Relaxed structures from a DFT study of these cases:
- (cyclopentadienyl)tris(dimethylamido)zirconium adsorbed on a full inhibitor layer of aniline (bound by aniline → C6H6N* + ½ H2; 4.5 per nm²) on bare TiN(100)
- the reaction ZrCp(NMe2)3 → Zr(C5H5)(NMe2)2* + NMe2* (ZrCp(NMe2)3 = (cyclopentadienyl)tris(dimethylamido)zirconium) at a full inhibitor layer of aniline (bound by aniline → C6H6N* + ½ H2; 4.5 per nm²) on bare TiN(100)
- the reaction [C6H6N]* + ZrCp(NMe2)3 → NMe2* + [C6H6N]Zr(C5H5)(NMe2)2 (ZrCp(NMe2)3 = (cyclopentadienyl)tris(dimethylamido)zirconium) at a full inhibitor layer of aniline (bound by aniline → C6H6N* + ½ H2; 4.5 per nm²) on bare TiN(100)
- (cyclopentadienyl)tris(dimethylamido)zirconium adsorbed on a full inhibitor layer of aniline (bound by aniline → C6H6N* + ½ H2; 4.5 per nm²), less one molecule per cell, on bare TiN(100)
- the reaction ZrCp(NMe2)3 → Zr(C5H5)(NMe2)2* + NMe2* (ZrCp(NMe2)3 = (cyclopentadienyl)tris(dimethylamido)zirconium) at a full inhibitor layer of aniline (bound by aniline → C6H6N* + ½ H2; 4.5 per nm²), less one molecule per cell, on bare TiN(100)
- the reaction [C6H6N]* + ZrCp(NMe2)3 → NMe2* + [C6H6N]Zr(C5H5)(NMe2)2* (ZrCp(NMe2)3 = (cyclopentadienyl)tris(dimethylamido)zirconium) at a full inhibitor layer of aniline (bound by aniline → C6H6N* + ½ H2; 4.5 per nm²), less one molecule per cell, on bare TiN(100)

They can include metastable forms and reference structures, such as a clean host or a free molecule. Learned potentials proposed many of the starting structures, and made any amorphous part.

A slab (C53H65N90Ti80Zr), relaxed in r2SCAN+rVV10 with the first 80 atoms held:
289
Lattice="13.3585 0 0 0 13.3585 0 0 0 32.5" pbc="T T F"
N 0 0 6
N 6.679 0 6
Ti 4.676 0.668 6
Ti 11.355 0.668 6
N 2.672 1.336 6
N 9.351 1.336 6
Ti 0.668 2.004 6
Ti 7.347 2.004 6
N 5.343 2.672 6
N 12.023 2.672 6
Ti 3.34 3.34 6
Ti 10.019 3.34 6
N 1.336 4.008 6
N 8.015 4.008 6
Ti 6.011 4.676 6
Ti 12.691 4.676 6
N 4.008 5.343 6
N 10.687 5.343 6
Ti 2.004 6.011 6
Ti 8.683 6.011 6
N 0 6.679 6
N 6.679 6.679 6
Ti 4.676 7.347 6
Ti 11.355 7.347 6
N 2.672 8.015 6
N 9.351 8.015 6
Ti 0.668 8.683 6
Ti 7.347 8.683 6
N 5.343 9.351 6
N 12.023 9.351 6
Ti 3.34 10.019 6
Ti 10.019 10.019 6
N 1.336 10.687 6
N 8.015 10.687 6
Ti 6.011 11.355 6
Ti 12.691 11.355 6
N 4.008 12.023 6
N 10.687 12.023 6
Ti 2.004 12.691 6
Ti 8.683 12.691 6
Ti 0 0 8.112
Ti 6.679 0 8.112
N 4.676 0.668 8.112
N 11.355 0.668 8.112
Ti 2.672 1.336 8.112
Ti 9.351 1.336 8.112
N 0.668 2.004 8.112
N 7.347 2.004 8.112
Ti 5.343 2.672 8.112
Ti 12.023 2.672 8.112
N 3.34 3.34 8.112
N 10.019 3.34 8.112
Ti 1.336 4.008 8.112
Ti 8.015 4.008 8.112
N 6.011 4.676 8.112
N 12.691 4.676 8.112
Ti 4.008 5.343 8.112
Ti 10.687 5.343 8.112
N 2.004 6.011 8.112
N 8.683 6.011 8.112
Ti 0 6.679 8.112
Ti 6.679 6.679 8.112
N 4.676 7.347 8.112
N 11.355 7.347 8.112
Ti 2.672 8.015 8.112
Ti 9.351 8.015 8.112
N 0.668 8.683 8.112
N 7.347 8.683 8.112
Ti 5.343 9.351 8.112
Ti 12.023 9.351 8.112
N 3.34 10.019 8.112
N 10.019 10.019 8.112
Ti 1.336 10.687 8.112
Ti 8.015 10.687 8.112
N 6.011 11.355 8.112
N 12.691 11.355 8.112
Ti 4.008 12.023 8.112
Ti 10.687 12.023 8.112
N 2.004 12.691 8.112
N 8.683 12.691 8.112
N 13.355 0.007 10.241
Ti 4.685 0.657 10.229
Ti 11.342 0.666 10.233
N 2.677 1.332 10.249
N 9.351 1.332 10.239
Ti 0.689 2.027 10.214
Ti 7.359 1.99 10.236
N 5.342 2.678 10.242
N 12.019 2.679 10.239
Ti 3.315 3.346 10.232
Ti 9.988 3.357 10.223
Ti 6.054 4.692 10.231
Ti 12.726 4.689 10.221
N 4.008 5.345 10.248
N 10.688 5.345 10.243
Ti 1.966 6.011 10.232
Ti 8.648 6.006 10.221
Ti 4.699 7.337 10.228
Ti 11.388 7.332 10.222
N 2.68 8.008 10.248
N 9.36 8.011 10.236
Ti 0.677 8.677 10.226
Ti 7.347 8.678 10.232
N 5.338 9.359 10.241
N 12.016 9.353 10.237
Ti 3.307 10.03 10.235
Ti 9.983 10.04 10.219
Ti 12.73 11.34 10.215
Ti 6.055 11.366 10.235
N 4.014 12.02 10.249
N 10.687 12.024 10.243
Ti 1.995 12.684 10.227
Ti 8.644 12.687 10.22
N 6.672 0.005 10.26
N 1.339 4.013 10.258
N 8.016 4.001 10.257
N 0.001 6.684 10.257
N 6.68 6.686 10.262
N 1.338 10.683 10.254
N 8.016 10.683 10.254
Ti 5.351 2.66 12.222
Ti 12.038 2.661 12.218
Ti 10.691 5.338 12.249
Ti 4.009 5.353 12.24
Ti 9.35 8.025 12.212
Ti 5.36 9.342 12.224
Ti 12.038 9.359 12.223
Ti 3.988 12.029 12.249
Ti 10.689 12.032 12.228
Ti 13.352 13.352 12.23
N 4.645 0.67 12.331
Ti 2.649 1.349 12.287
Ti 9.349 1.333 12.264
N 0.656 1.993 12.294
N 7.342 1.988 12.315
N 3.361 3.347 12.348
N 10.039 3.346 12.312
N 6.017 4.679 12.343
N 12.671 4.674 12.321
N 8.704 6.018 12.327
N 4.66 7.352 12.342
N 11.346 7.368 12.319
Ti 2.658 8.023 12.257
N 0.667 8.674 12.304
N 7.358 8.682 12.333
N 10.035 10.02 12.336
N 6.014 11.354 12.34
N 12.675 11.367 12.348
N 1.999 12.694 12.342
N 8.694 12.701 12.32
N 11.361 0.67 12.384
N 2.013 6.019 12.361
N 3.352 10.026 12.352
Ti 1.365 4.021 12.491
Ti 8.038 4 12.498
Ti 6.67 6.671 12.521
Ti 13.325 6.684 12.524
Ti 1.341 10.687 12.501
Ti 6.654 13.344 12.518
Ti 8.059 10.68 12.555
H 10.048 2.053 14.172
H 10.571 6.397 14.248
H 3.18 8.824 14.37
N 6.499 0.111 14.501
N 1.219 3.81 14.477
N 8.034 3.814 14.474
H 4.95 4.779 14.453
N 13.239 6.627 14.506
N 6.688 6.824 14.511
N 1.141 10.549 14.474
N 8.123 10.779 14.506
H 3.171 2.009 14.565
H 5.341 11.056 14.622
H 10.084 8.936 14.655
H 7.57 11.605 14.745
H 6.985 0.945 14.827
H 0.504 4.439 14.834
H 7.3 7.573 14.828
H 0.455 11.201 14.842
H 7.412 4.481 14.922
H 0.781 6.829 14.94
C 2.218 1.662 14.969
C 9.404 1.88 15.031
C 1.161 2.596 15.102
C 10.978 5.991 15.17
C 2.518 8.694 15.226
C 8.452 2.871 15.368
C 5.142 5.183 15.443
C 12.352 6.158 15.442
C 1.472 9.622 15.421
H 2.954 13.058 15.422
C 2.127 0.389 15.525
C 5.112 11.702 15.462
C 5.666 12.999 15.496
H 10.451 0.103 15.6
C 6.068 6.24 15.588
C 9.727 9.306 15.613
C 8.706 10.276 15.645
C 0.024 2.19 15.835
C 9.728 0.851 15.909
H 9.032 5.553 15.917
H 12.56 2.891 15.963
H 3.696 7.108 16.045
C 0.993 0.005 16.229
C 10.086 5.588 16.154
C 2.872 7.786 16.217
C 13.309 0.92 16.384
H 3.794 3.812 16.388
C 4.516 4.609 16.541
H 4.036 10.181 16.513
C 4.405 11.197 16.548
C 5.387 0.427 16.633
H 5.762 1.443 16.667
C 7.941 2.834 16.685
C 12.781 5.823 16.747
H 11.133 8.137 16.726
C 0.786 9.563 16.655
H 0.95 12.386 16.693
C 10.332 8.864 16.783
H 13.308 10.235 16.821
H 12.421 0.639 16.94
C 6.345 6.673 16.904
C 8.299 10.748 16.912
H 7.244 3.607 16.996
H 0.476 5.93 16.983
H 7.056 7.483 17.048
H 7.504 11.484 16.963
C 9.156 0.793 17.17
C 10.527 5.281 17.432
C 2.204 7.768 17.435
C 8.292 1.819 17.557
C 1.156 8.666 17.64
C 11.888 5.397 17.714
C 4.188 11.97 17.68
C 4.674 13.275 17.702
C 4.798 5.054 17.827
H 9.396 13.343 17.848
C 5.72 6.088 17.992
C 9.925 9.349 18.02
H 0.755 3.842 18.059
C 8.896 10.287 18.072
H 2.24 1.637 18.207
H 9.824 4.968 18.193
H 2.497 7.062 18.203
H 3.645 11.562 18.523
H 4.499 0.552 18.563
H 7.865 1.814 18.554
H 11.027 2.84 18.613
H 0.607 8.656 18.576
H 4.307 4.606 18.68
H 12.255 5.146 18.705
C 1.487 3.634 18.824
C 2.278 2.466 18.901
H 10.397 8.993 18.928
H 12.018 1.415 18.964
H 5.951 6.451 18.988
H 8.554 10.667 19.029
C 11.348 2.156 19.411
H 1.251 12.217 19.368
H 10.45 1.62 19.756
C 1.82 4.463 19.926
H 2.551 13.283 19.915
C 3.102 2.572 20.048
H 1.377 5.423 20.154
C 1.64 12.779 20.233
H 12.424 12.394 20.325
H 3.81 1.838 20.404
N 12.002 2.832 20.513
H 10.764 4.557 20.499
N 0.665 0.361 20.737
C 2.821 3.804 20.678
Zr 0.636 2.438 20.883
H 1.916 12.036 20.997
C 11.11 3.758 21.172
C 12.83 12.999 21.151
H 12.043 0.326 21.473
H 10.208 3.244 21.541
H 3.281 4.165 21.585
H 11.608 4.224 22.024
H 13.042 12.309 21.982
N 0.67 3.077 22.847
H 1.515 5 22.797
H 13.07 1.255 23.314
C 1.142 4.267 23.513
C 0.071 2.164 23.803
H 0.332 4.747 24.084
H 1.948 4.046 24.23
H 12.571 2.626 24.315
H 0.789 1.855 24.577

A slab (C53H65N90Ti80Zr), relaxed in r2SCAN+rVV10 with the first 80 atoms held:
289
Lattice="13.3585 0 0 0 13.3585 0 0 0 32.5" pbc="T T F"
N 0 0 6
N 6.679 0 6
Ti 4.676 0.668 6
Ti 11.355 0.668 6
N 2.672 1.336 6
N 9.351 1.336 6
Ti 0.668 2.004 6
Ti 7.347 2.004 6
N 5.343 2.672 6
N 12.023 2.672 6
Ti 3.34 3.34 6
Ti 10.019 3.34 6
N 1.336 4.008 6
N 8.015 4.008 6
Ti 6.011 4.676 6
Ti 12.691 4.676 6
N 4.008 5.343 6
N 10.687 5.343 6
Ti 2.004 6.011 6
Ti 8.683 6.011 6
N 0 6.679 6
N 6.679 6.679 6
Ti 4.676 7.347 6
Ti 11.355 7.347 6
N 2.672 8.015 6
N 9.351 8.015 6
Ti 0.668 8.683 6
Ti 7.347 8.683 6
N 5.343 9.351 6
N 12.023 9.351 6
Ti 3.34 10.019 6
Ti 10.019 10.019 6
N 1.336 10.687 6
N 8.015 10.687 6
Ti 6.011 11.355 6
Ti 12.691 11.355 6
N 4.008 12.023 6
N 10.687 12.023 6
Ti 2.004 12.691 6
Ti 8.683 12.691 6
Ti 0 0 8.112
Ti 6.679 0 8.112
N 4.676 0.668 8.112
N 11.355 0.668 8.112
Ti 2.672 1.336 8.112
Ti 9.351 1.336 8.112
N 0.668 2.004 8.112
N 7.347 2.004 8.112
Ti 5.343 2.672 8.112
Ti 12.023 2.672 8.112
N 3.34 3.34 8.112
N 10.019 3.34 8.112
Ti 1.336 4.008 8.112
Ti 8.015 4.008 8.112
N 6.011 4.676 8.112
N 12.691 4.676 8.112
Ti 4.008 5.343 8.112
Ti 10.687 5.343 8.112
N 2.004 6.011 8.112
N 8.683 6.011 8.112
Ti 0 6.679 8.112
Ti 6.679 6.679 8.112
N 4.676 7.347 8.112
N 11.355 7.347 8.112
Ti 2.672 8.015 8.112
Ti 9.351 8.015 8.112
N 0.668 8.683 8.112
N 7.347 8.683 8.112
Ti 5.343 9.351 8.112
Ti 12.023 9.351 8.112
N 3.34 10.019 8.112
N 10.019 10.019 8.112
Ti 1.336 10.687 8.112
Ti 8.015 10.687 8.112
N 6.011 11.355 8.112
N 12.691 11.355 8.112
Ti 4.008 12.023 8.112
Ti 10.687 12.023 8.112
N 2.004 12.691 8.112
N 8.683 12.691 8.112
Ti 4.7 0.652 10.218
Ti 11.383 0.653 10.216
N 2.678 1.329 10.236
N 9.357 1.331 10.236
Ti 0.667 1.999 10.232
Ti 7.346 2.006 10.232
N 5.337 2.678 10.24
N 12.017 2.678 10.238
Ti 3.312 3.353 10.221
Ti 9.992 3.356 10.221
Ti 6.055 4.686 10.231
Ti 12.735 4.685 10.231
N 4.007 5.343 10.248
N 10.687 5.343 10.247
Ti 1.961 6.004 10.222
Ti 8.641 6.005 10.222
Ti 4.699 7.331 10.22
Ti 11.378 7.33 10.222
N 2.678 8.008 10.235
N 9.357 8.009 10.237
Ti 0.67 8.682 10.235
Ti 7.351 8.685 10.231
N 5.34 9.357 10.239
N 12.019 9.356 10.241
Ti 3.315 10.033 10.222
Ti 9.992 10.032 10.22
Ti 6.056 11.366 10.232
Ti 12.738 11.365 10.229
N 4.008 12.022 10.247
N 10.688 12.022 10.241
Ti 1.962 12.683 10.222
Ti 8.64 12.684 10.219
N 6.677 0.007 10.26
N 13.355 0.005 10.262
N 1.338 4 10.257
N 8.017 4.002 10.257
N 6.677 6.687 10.259
N 13.356 6.685 10.26
N 1.34 10.68 10.259
N 8.019 10.682 10.256
Ti 2.666 1.338 12.222
Ti 9.343 1.343 12.215
Ti 5.349 2.666 12.223
Ti 12.028 2.667 12.223
Ti 4.001 5.345 12.237
Ti 10.679 5.345 12.237
Ti 2.663 8.019 12.218
Ti 9.344 8.022 12.225
Ti 5.354 9.347 12.223
Ti 12.034 9.343 12.222
Ti 4.002 12.024 12.236
Ti 10.678 12.021 12.224
N 4.644 0.669 12.319
N 11.324 0.675 12.313
N 0.669 1.993 12.335
N 7.349 2.01 12.339
N 3.362 3.328 12.339
N 10.039 3.33 12.341
N 6.003 4.68 12.344
N 12.684 4.674 12.347
N 2.016 6.014 12.326
N 8.694 6.018 12.324
N 4.646 7.348 12.327
N 11.327 7.347 12.331
N 0.672 8.689 12.344
N 7.354 8.691 12.333
N 3.364 10.01 12.337
N 10.044 10.013 12.332
N 12.685 11.352 12.34
N 2.012 12.698 12.337
N 8.695 12.7 12.327
N 6.008 11.357 12.35
Ti 1.374 3.996 12.514
Ti 8.046 4.006 12.519
Ti 6.652 6.673 12.5
Ti 13.33 6.662 12.501
Ti 1.376 10.686 12.501
Ti 8.057 10.687 12.525
Ti 6.647 13.345 12.501
Ti 13.33 13.339 12.534
H 2.841 8.507 14.43
H 9.691 8.528 14.444
N 12.966 0.001 14.498
N 6.535 0.196 14.488
H 2.544 1.586 14.521
H 9.263 1.7 14.512
N 1.455 4.057 14.494
N 8.116 4.117 14.504
N 13.282 6.844 14.497
N 6.599 6.903 14.482
N 1.486 10.806 14.514
N 8.179 10.762 14.508
H 13.23 2.093 14.63
H 5.235 4.604 14.622
H 11.866 4.573 14.611
H 5.196 11.234 14.609
H 7.018 1.049 14.761
H 1.103 4.972 14.778
H 7.784 5.04 14.783
H 0.465 7.66 14.774
H 7.131 7.728 14.75
H 12.401 11.355 14.838
H 7.752 11.629 14.832
H 1.164 11.726 14.82
H 11.053 12.53 14.928
H 11.583 1.516 15.02
C 12.662 1.287 15.094
C 12.138 12.37 15.134
C 2.462 8.77 15.413
C 9.246 8.763 15.41
C 2.383 2.04 15.496
C 8.965 2.069 15.489
C 11.921 5.116 15.549
C 5.261 5.169 15.548
C 5.251 11.773 15.549
C 1.81 3.324 15.588
C 8.379 3.346 15.595
C 12.647 6.325 15.597
C 5.952 6.397 15.582
C 1.795 10.009 15.569
C 8.517 9.963 15.566
C 5.918 13.017 15.589
H 12.917 1.306 16.165
H 12.227 12.434 16.239
H 3.268 6.997 16.291
H 10.027 6.984 16.302
H 9.629 0.288 16.442
H 3.179 0.326 16.496
C 2.759 7.936 16.476
C 9.491 7.909 16.476
C 2.727 1.304 16.618
C 9.206 1.275 16.597
H 10.845 3.62 16.63
H 4.273 3.638 16.66
C 4.743 4.611 16.708
C 11.372 4.564 16.697
H 4.347 10.186 16.659
C 4.794 11.171 16.712
C 5.992 0.313 16.839
C 6.022 7.069 16.82
H 6.439 1.299 16.887
C 1.591 3.828 16.891
C 8.084 3.793 16.907
C 12.751 6.964 16.852
H 13.298 7.899 16.914
H 6.521 8.031 16.863
C 8.13 10.296 16.886
C 1.489 10.364 16.909
H 1.152 4.815 17.001
H 7.655 4.781 17.036
H 7.592 11.224 17.052
H 1.027 11.348 17.069
H 11.719 9.877 17.514
H 10.358 12.18 17.686
C 9.06 8.239 17.756
C 2.423 8.305 17.775
C 8.885 1.723 17.872
C 2.522 1.834 17.891
C 11.5 5.2 17.928
C 4.85 5.272 17.928
C 8.396 9.449 17.948
C 4.952 11.795 17.945
C 8.33 2.996 18.01
C 1.948 3.099 18.008
C 12.194 6.406 17.989
C 5.489 6.51 17.968
C 1.796 9.532 17.975
C 5.534 13.061 17.993
H 11.676 1.078 18.157
C 11.494 10.414 18.425
H 12.689 2.469 18.526
C 10.773 11.633 18.518
H 9.248 7.565 18.583
H 2.651 7.65 18.606
H 9.039 1.088 18.735
H 2.846 1.291 18.771
H 4.445 4.823 18.827
H 11.059 4.765 18.817
H 5.643 0.222 18.94
H 12.297 6.923 18.937
H 5.574 7.052 18.905
H 8.072 9.739 18.942
H 4.65 11.286 18.85
C 12.131 1.641 18.979
H 8.074 3.373 18.994
H 1.796 3.541 18.988
H 1.533 9.834 18.984
Zr 13.062 12.179 19.348
H 2.096 12.687 19.389
H 11.312 2.063 19.579
C 11.82 10.006 19.734
N 13.001 0.797 19.779
C 10.657 11.98 19.88
H 12.389 9.127 19.998
H 2.974 11.321 20.051
C 2.227 12.079 20.308
H 10.167 12.858 20.276
H 0.799 2.358 20.585
C 11.329 10.986 20.637
N 0.977 11.472 20.731
C 0.185 1.511 20.914
H 2.647 12.759 21.06
H 0.798 0.853 21.53
H 12.739 1.917 21.543
H 1.818 9.721 21.539
H 11.42 10.97 21.713
C 1.146 10.546 21.819
H 0.186 10.123 22.111
H 1.585 11.04 22.695

A slab (C53H65N90Ti80Zr), relaxed in r2SCAN+rVV10 with the first 80 atoms held:
289
Lattice="13.3585 0 0 0 13.3585 0 0 0 32.5" pbc="T T F"
N 0 0 6
N 6.679 0 6
Ti 4.676 0.668 6
Ti 11.355 0.668 6
N 2.672 1.336 6
N 9.351 1.336 6
Ti 0.668 2.004 6
Ti 7.347 2.004 6
N 5.343 2.672 6
N 12.023 2.672 6
Ti 3.34 3.34 6
Ti 10.019 3.34 6
N 1.336 4.008 6
N 8.015 4.008 6
Ti 6.011 4.676 6
Ti 12.691 4.676 6
N 4.008 5.343 6
N 10.687 5.343 6
Ti 2.004 6.011 6
Ti 8.683 6.011 6
N 0 6.679 6
N 6.679 6.679 6
Ti 4.676 7.347 6
Ti 11.355 7.347 6
N 2.672 8.015 6
N 9.351 8.015 6
Ti 0.668 8.683 6
Ti 7.347 8.683 6
N 5.343 9.351 6
N 12.023 9.351 6
Ti 3.34 10.019 6
Ti 10.019 10.019 6
N 1.336 10.687 6
N 8.015 10.687 6
Ti 6.011 11.355 6
Ti 12.691 11.355 6
N 4.008 12.023 6
N 10.687 12.023 6
Ti 2.004 12.691 6
Ti 8.683 12.691 6
Ti 0 0 8.112
Ti 6.679 0 8.112
N 4.676 0.668 8.112
N 11.355 0.668 8.112
Ti 2.672 1.336 8.112
Ti 9.351 1.336 8.112
N 0.668 2.004 8.112
N 7.347 2.004 8.112
Ti 5.343 2.672 8.112
Ti 12.023 2.672 8.112
N 3.34 3.34 8.112
N 10.019 3.34 8.112
Ti 1.336 4.008 8.112
Ti 8.015 4.008 8.112
N 6.011 4.676 8.112
N 12.691 4.676 8.112
Ti 4.008 5.343 8.112
Ti 10.687 5.343 8.112
N 2.004 6.011 8.112
N 8.683 6.011 8.112
Ti 0 6.679 8.112
Ti 6.679 6.679 8.112
N 4.676 7.347 8.112
N 11.355 7.347 8.112
Ti 2.672 8.015 8.112
Ti 9.351 8.015 8.112
N 0.668 8.683 8.112
N 7.347 8.683 8.112
Ti 5.343 9.351 8.112
Ti 12.023 9.351 8.112
N 3.34 10.019 8.112
N 10.019 10.019 8.112
Ti 1.336 10.687 8.112
Ti 8.015 10.687 8.112
N 6.011 11.355 8.112
N 12.691 11.355 8.112
Ti 4.008 12.023 8.112
Ti 10.687 12.023 8.112
N 2.004 12.691 8.112
N 8.683 12.691 8.112
Ti 4.7 0.653 10.22
Ti 11.382 0.653 10.206
N 2.678 1.33 10.24
N 9.355 1.331 10.232
Ti 0.667 2 10.235
Ti 7.344 2.01 10.23
N 5.338 2.679 10.241
N 12.018 2.678 10.238
Ti 3.317 3.354 10.231
Ti 9.996 3.357 10.22
Ti 6.055 4.688 10.234
Ti 12.732 4.682 10.242
N 10.687 5.343 10.247
Ti 1.964 6.005 10.229
Ti 8.642 6.003 10.223
Ti 4.699 7.332 10.223
Ti 11.381 7.328 10.222
N 2.678 8.009 10.237
N 9.358 8.009 10.236
Ti 0.671 8.68 10.234
Ti 7.35 8.687 10.229
N 5.338 9.358 10.241
N 12.018 9.355 10.241
Ti 3.312 10.032 10.225
Ti 9.991 10.034 10.221
Ti 6.053 11.366 10.234
Ti 12.738 11.362 10.228
N 4.008 12.023 10.248
N 10.687 12.021 10.237
Ti 1.966 12.683 10.222
Ti 8.639 12.682 10.219
N 6.676 0.008 10.26
N 13.356 0.004 10.261
N 1.339 3.999 10.257
N 8.018 4.003 10.258
N 4.008 5.344 10.251
N 6.678 6.688 10.261
N 13.357 6.683 10.262
N 1.34 10.68 10.256
N 8.017 10.683 10.255
Ti 2.672 1.34 12.226
Ti 9.343 1.343 12.206
Ti 5.349 2.67 12.227
Ti 12.026 2.663 12.233
Ti 4.003 5.345 12.24
Ti 10.684 5.343 12.238
Ti 2.662 8.018 12.226
Ti 9.35 8.025 12.22
Ti 12.033 9.342 12.223
Ti 5.353 9.35 12.224
Ti 3.999 12.025 12.237
Ti 10.677 12.017 12.225
N 4.647 0.669 12.325
N 11.322 0.667 12.265
N 0.67 1.991 12.343
N 7.354 2.014 12.333
N 10.037 3.326 12.336
N 2.02 6.014 12.335
N 8.697 6.017 12.323
N 4.648 7.349 12.33
N 11.33 7.347 12.335
N 0.671 8.686 12.335
N 7.356 8.695 12.32
N 3.359 10.014 12.343
N 10.04 10.013 12.338
N 12.684 11.351 12.331
N 2.009 12.701 12.345
N 8.694 12.703 12.321
N 3.363 3.329 12.36
Ti 1.363 3.99 12.446
N 6.008 4.685 12.357
N 12.684 4.673 12.362
N 6.003 11.359 12.358
Ti 8.051 4.003 12.53
Ti 6.659 6.68 12.497
Ti 13.333 6.664 12.503
Ti 1.364 10.684 12.507
Ti 8.048 10.685 12.527
Ti 6.647 13.348 12.495
Ti 13.333 13.348 12.495
H 11.546 1.781 14.415
N 12.85 0.096 14.467
N 6.576 0.233 14.487
H 9.244 1.638 14.549
N 1.432 4.089 14.529
N 8.153 4.095 14.514
N 13.32 6.868 14.503
N 6.657 6.998 14.476
H 9.566 8.493 14.481
H 2.999 8.589 14.456
N 1.397 10.757 14.505
N 8.131 10.775 14.499
H 11.874 4.62 14.628
H 10.861 12.662 14.565
H 7.111 1.063 14.729
H 2.21 1.518 14.682
H 13.27 2.151 14.73
H 5.344 4.695 14.675
H 7.165 7.85 14.701
H 5.096 11.36 14.706
H 1.132 5.037 14.759
H 7.839 5.022 14.795
H 0.507 7.685 14.769
H 12.188 11.475 14.792
H 0.979 11.63 14.828
H 7.707 11.654 14.793
C 12.482 1.425 14.91
C 11.89 12.505 14.988
C 2.562 8.822 15.425
C 9.029 2.062 15.527
C 9.271 8.85 15.466
C 2.291 2.09 15.603
C 8.462 3.349 15.615
C 1.82 3.442 15.625
C 5.433 5.239 15.61
C 11.959 5.154 15.569
C 12.701 6.352 15.613
C 6.108 6.477 15.617
C 1.762 9.977 15.563
C 8.568 10.066 15.585
C 5.185 11.94 15.622
C 5.937 13.134 15.61
H 12.22 1.455 15.971
H 11.747 12.616 16.072
H 3.548 7.17 16.362
H 10.157 7.162 16.43
H 9.762 0.323 16.534
C 2.926 8.045 16.516
H 3.205 0.474 16.64
C 9.644 8.106 16.573
C 9.344 1.316 16.654
C 2.811 1.482 16.714
H 10.865 3.678 16.653
C 11.418 4.606 16.721
C 6.075 0.465 16.836
H 4.572 3.666 16.75
C 5.013 4.654 16.791
H 4.121 10.5 16.787
C 4.657 11.439 16.804
H 6.624 1.4 16.853
C 8.234 3.845 16.921
C 1.801 4.083 16.906
C 12.84 6.98 16.87
C 6.258 7.133 16.858
H 0.026 7.914 16.926
H 6.751 8.099 16.886
C 1.359 10.305 16.879
C 8.308 10.52 16.9
H 0.354 0.252 17.037
H 7.822 4.842 17.034
H 1.42 5.098 16.97
H 0.735 11.183 17.01
H 7.769 11.454 17.031
C 2.529 8.4 17.801
C 9.105 1.823 17.926
H 12.519 2.503 17.907
C 9.364 8.564 17.855
C 13.287 0.405 18.019
C 2.865 2.161 17.963
C 8.544 3.095 18.041
C 2.364 3.493 18.006
C 11.575 5.232 17.955
C 5.191 5.298 18.012
C 12.293 6.426 18.014
C 5.806 6.549 18.029
C 1.745 9.541 17.966
C 8.704 9.783 18.003
C 4.842 12.109 18.011
C 5.559 13.305 18.009
C 12.654 1.593 18.475
H 2.827 7.797 18.649
H 3.651 1.858 18.661
H 9.654 7.977 18.717
H 9.34 1.233 18.802
H 11.126 4.804 18.845
H 5.732 0.49 18.934
H 2.472 4.08 18.911
H 4.872 4.828 18.935
H 4.445 11.692 18.929
H 8.346 3.517 19.021
H 12.417 6.944 18.96
H 5.948 7.075 18.967
H 1.42 9.827 18.962
H 8.477 10.161 18.994
H 0.347 11.845 19.053
C 13.282 12.837 19.081
H 0.182 4.177 19.69
Zr 1.378 1.44 19.792
C 12.26 1.393 19.817
C 12.666 0.091 20.199
H 11.755 2.114 20.442
H 4.495 0.026 20.742
C 0.514 4.211 20.73
N 2.376 0.02 20.841
H 1.113 5.126 20.846
H 2.991 11.361 20.81
H 3.757 1.63 20.881
N 1.285 3.033 21.089
H 1.261 11.624 21.088
C 3.669 0.58 21.203
H 12.521 13.001 21.171
C 2.255 12.014 21.298
H 12.981 4.317 21.366
H 3.818 0.579 22.292
H 2.426 11.949 22.381
C 1.651 3.067 22.49
H 2.288 3.935 22.712
H 2.192 2.166 22.777
H 0.762 3.145 23.133
